Calculated properties

r²SCAN+rVV10 predicts that a Ga dangling bond (backed by three N) near the interface of Al2O3 on Al0.25Ga0.75N(0001) (0.9 Å into the Al0.25Ga0.75N from interface 1, the Ga face, (0001), of Al0.25Ga0.75N against Al2O3, total charge 0, reaction: Ga-H + NH3 → Ga-NH2 + H2) (remark: one path at one site in one model; an end point may not be fully relaxed; not checked against measurements) has an energy of the initial state relative to the neutral passivated site alone and NH3 in the gas of 0.81 eV, an energy of the transition state relative to the neutral passivated site alone and NH3 in the gas of 1.56 eV and an energy of the final state relative to the neutral passivated site alone and NH3 in the gas of 0.83 eV.